Calculated properties

RuSc6Se2 (P-62m) by LDA -> D(E) averaged from about 0.4 eV below to about 0.4 eV above EF 1.014 states/eV per atom